Calculated properties

Task: estimate the r²SCAN+rVV10 result for cubic Pb3GeSe4 (Pm-3m).
Answer: shear modulus 33 GPa and Young's modulus 83 GPa

Q: What does r²SCAN give for the (010) surface of La5Ni6In11 (Cmmm)?
A: The adsorption energy of H by r2SCAN is -0.44 eV, the adsorption energy of S by r2SCAN is -2.39 eV and the adsorption energy of H less that of S by r2SCAN is 1.95 eV.

Q: What does r²SCAN give for a (010) slab of monoclinic Be15CoO16 (Cm)?
A: The surface energy is 1.47 J/m².

Q: What does r²SCAN give for orthorhombic PbHf2O5 (Cmmm)?
A: The bulk modulus is 185 GPa.

Task: estimate the r²SCAN result for Ni5Pt2 (Cmmm).
Answer: density 13.41 g/cm³, energy above competing phases 3 meV/atom, cohesive energy 5.04 eV/atom and states at Fermi level 1.25 per eV per atom

Q: What does GGA-PBEsol give for cubic Al5Se8 (F-43m)?
A: The volume is 21.4 Å³ per atom.

Q: What does r²SCAN+rVV10 give for a (100) slab of cubic Rb2Pb2Te3 (I2_13)?
A: The surface energy is 0.29 J/m².

Task: estimate the HSE result for orthorhombic BaGd2Se6 (Immm).
Answer: calculated least direct gap 1.03 eV

Q: What does HSE give for tetragonal GaSiO3 (I4_1/a)?
A: The calculated least direct gap is 4.46 eV and the calculated band gap with spin-orbit coupling is 4.44 eV.

Task: estimate the r²SCAN+rVV10 result for monoclinic Hg2ZnS3 (Cc).
Answer: share of the equilibrium shape on its main form of face 33 % and sphericity of the equilibrium shape 0.91

Q: What does r²SCAN+rVV10 give for triclinic CNSOF5 (P-1)?
A: The shear modulus is 5 GPa and the Young's modulus is 14 GPa.

Task: estimate the HSE result for triclinic ordered SrZr0.75Ti0.25O3 (P-1).
Answer: calculated band gap 4.26 eV

Task: estimate the r²SCAN result for ZrCuGe2 (P4/nmm).
Answer: magnetic moment 0.00 μB per atom

Q: What does r²SCAN give for PtTl (P63/mmc)?
A: The formation energy is -0.19 eV per atom.

Task: estimate the r²SCAN+rVV10 result for a (001) slab of orthorhombic Sr4Pd3Zn (Pmm2).
Answer: surface energy 0.51 J/m²

Q: What does r²SCANh give for triclinic Li16Tl15Zn16PdS32 (P1) (remark: the magnetic order is undecided)?
A: The magnetic moment is 0.01 μB per atom.